Ti2CO [R3m, No. 160] was studied in DFT (PBEsol), where its volume per atom equals 9.8 Å3/atom. Within DFT (PBEsol), TiSi2C3 [P3m1, No. 156] (remark: without LO-TO splitting) is found to have an ω_max(Γ) of 817 cm-1. Cd2SSe [I-42d] was studied in HSE06 hybrid DFT (remark: doubtful: it includes the strain energy of another functional's geometry), where its formation energy equals -0.75 eV per atom. MgTlInSnS4 [I222, No. 23] was studied in r2SCAN meta-GGA, where its electron effective mass equals 0.32 m_0.